The band of the symmetric Si-C stretch of CH3 bonded to Si (one mode per cell) at the reacting site after the step SiMe3(NMe2) → SiMe3* + NMe2* on clean Si(100)-p(2×2) with buckled dimers (1.2 nm² supercell) was studied in DFT-PBEsol (remark: the product may have lower forms), where its harmonic vibrational frequency equals 610 cm⁻¹.